## gas-phase ion-pair formation e⁻ + RhCp(CO)(py) → RhCp(CO)⁻ + pyridine⁺ + e⁻, py: pyridine
B2GP-PLYP-D3(BJ)//ωB97X-D3(BJ) results
remark: not checked against measurements
0 K thermochemical limit for the reaction: 9.14 eV

## gas-phase dissociative electron attachment e⁻ + Hf(NMe2)2(OiPr) → Hf(NMe2)2⁻ + OiPr
B2GP-PLYP-D3(BJ)//ωB97X-D3(BJ) results
remark: not checked against measurements
0 K thermochemical limit for the reaction: 5.18 eV

## the gas-phase dissociative ionization e⁻ + RuH2(PF3)3 → RuH2(PF3)2 + PF3⁺ + 2 e⁻
PBE0-D3(BJ)//ωB97X-D3(BJ) results
remark: not checked against measurements
0 K thermochemical limit for the reaction: 13.07 eV

## Cl⁻ production by DEA to gas-phase MoF2Cl4 with MoF2Cl3 as the neutral fragment
PBE0-D3(BJ)//ωB97X-D3(BJ) results
remark: not checked against measurements
0 K thermochemical limit for the reaction: -2.05 eV

## gas-phase dissociative ionization e⁻ + Bi(OMe)2 → Bi(OMe) + OCH3⁺ (rearranged) + 2 e⁻
r2SCAN-D4//ωB97X-D3(BJ) results
remark: not checked against measurements
0 K thermochemical limit for the reaction: 9.51 eV

## the gas-phase ion-pair formation e⁻ + CoCp(NH3) → Co(NH3)⁺ + Cp⁻ + e⁻
PBE0-D3(BJ)//ωB97X-D3(BJ) results
remark: not checked against measurements; an electronic state is unsure
0 K thermochemical limit for the reaction: 7.62 eV

## dissociative ionization of gas-phase MoHF2 by electron impact to give MoF2⁺ + H + 2e⁻
ωB97M-V//ωB97X-D3(BJ) results
remark: not checked against measurements
0 K thermochemical limit for the reaction: 11.38 eV

## gas-phase electron-impact ion-pair formation B2Cl4 + e⁻ → BCl2⁺ + BCl2⁻ + e⁻, parent molecule: diboron tetrachloride
r2SCAN-D4//ωB97X-D3(BJ) results
remark: not checked against measurements
0 K thermochemical limit for the reaction: 10.33 eV

## the gas-phase dissociative ionization e⁻ + TaCl3I → TaCl3⁺ + I + 2 e⁻
PBE0-D3(BJ)//ωB97X-D3(BJ) results
remark: not checked against measurements
0 K thermochemical limit for the reaction: 10.55 eV

## gas-phase dissociative electron attachment e⁻ + SnH3(tBu) → SnH3 + tBu⁻
CCSD(T)//ωB97X-D3(BJ) results
remark: not checked against measurements
0 K thermochemical limit for the reaction: 2.61 eV

## gas-phase dissociative electron attachment e⁻ + InCl2(dmp) → InCl2⁻ + dmp, dmp: 3-dimethylaminopropyl
ωB97M-V//ωB97X-D3(BJ) results
remark: not checked against measurements
0 K thermochemical limit for the reaction: 0.28 eV

## the gas-phase dissociative ionization e⁻ + YHEt2 → YEt2⁺ + H + 2 e⁻
CCSD(T)//ωB97X-D3(BJ) results
remark: not checked against measurements
0 K thermochemical limit for the reaction: 8.30 eV